Simulation summary

VN (P-6m2), dissolved Y, rich limits set by the pure elements or spontaneous vacancies, ignoring other compounds; optB86b-vdW on r²SCAN geometries (remark: the same calculation in r2SCAN missed its lab check; a structure wasn't relaxed in its final electronic state; this route is in doubt); equilibrium Ea for V-vacancy-assisted diffusion from the ground-state site, V-rich 6.32 eV; equilibrium activation energy for diffusion by the V vacancy mechanism, relative to its most stable site (N-rich limit) 3.59 eV
V2N (P-31m), dissolved Ta, rich limits set by the pure elements or spontaneous vacancies, ignoring other compounds; PBEsol on r²SCAN geometries (remark: the same calculation in r2SCAN missed its lab check); equilibrium Ea for V-vacancy-assisted diffusion from the ground-state site, V-rich 5.67 eV; equilibrium activation energy for diffusion by the V vacancy mechanism, relative to its most stable site (N-rich limit) 3.98 eV